TASK run on V_O centre in the near-interface region of the SiO2/4H-SiC(11-20) system, distance to interface 2 = 2.2 Å, in a-SiO2, Si coordination number 2 (remark: one site in one model; a metastable level in HSE06; not converged with the cell's size; the same calculation in HSE06 missed its lab check) finished: +2/+1 trap level above the valence band edge of 4H-SiC = 0.26 eV